Computed values

When a Mg atom (bonded to 6 C, and to F of the surface) of intact adsorbed MgCp2 on monoclinic HfO2 (-111) surface after fluorination (18.3 × 10¹⁴ F atoms/cm²) (0.76 nm⁻² coverage) is calculated with r2SCAN ΔSCF on r2SCAN+rVV10 geometries (remark: its lab check passed, but had no case like this; the surface is metastable, as it has a lower form; partly dissociated, with a bond stretched by over 18%; its calibration, in a metal, may not carry over; a bond of the surface opens), the core-level Mg 2p3/2 binding energy (from the vacuum level of the adsorbate-free surface, calibrated to one measured line) is 57.76 eV.
We ran r²SCAN on an In atom (with a share of the trapped electrons; neighbours O at 2.19, 2.27, 2.28 and 2.29 Å; nearest metal Zn at 2.55 Å; 2.57 Å from the defect) at interstitial H (charge -1; as a hydroxyl; nearest metals In at 2.6 Å, Zn at 2.7 Å, In at 2.7 Å, Zn at 2.9 Å and Zn at 2.9 Å) in amorphous indium-zinc oxide (1:3 In:Zn) (remark: a learned potential made the glass; it may ionize in a larger cell; metals trap two of the electrons, and in HSE06 such forms are almost never as stable as charge +1; includes a lasting rearrangement of the glass) and found that its gain of s electrons in the atom's sphere (relative to the same atom without the defect) is 0.15.
When an In atom (with a share of the trapped electrons; neighbours O at 2.10, 2.24, 2.28 and 2.46 Å; nearest metal Ga at 2.62 Å; 2.2 Å from the defect) at an O vacancy holding one H (charge -1; as H on metal; the missing O was bonded to 3 In and 1 Ga; nearest metals Ga at 1.8 Å, In at 2.2 Å, In at 2.4 Å, In at 2.5 Å and Ga at 3.4 Å) in amorphous InGaZnO_x (In/Ga/Zn molar ratio 2/1/2) is calculated with r2SCAN ΔSCF (remark: not checked against measurements; a learned potential made the glass; it may ionize in a larger cell; metals trap two of the electrons, and in HSE06 such forms are almost never as stable as charge +1; without the cell's charged background, about 0.2 eV higher per unit of positive charge), the core-level In 3d binding-energy shift (relative to its element's mean in the defect-free film) is -0.40 eV.
We ran r2SCAN+rVV10 on a surface P atom (bonded to H and 3 In; 0.4 Å below the adsorbate-free surface's top heavy atom) beside the adsorbed product of the step H2S → SH* + H* (H2S dissociates at a bond to H) on clean (110) surface of InP (0.68 nm⁻² coverage) (remark: the product may have lower forms) and found that its bond length P-H is 1.42 Å, its shortest bond length P-In is 2.53 Å and its longest bond length P-In is 2.65 Å.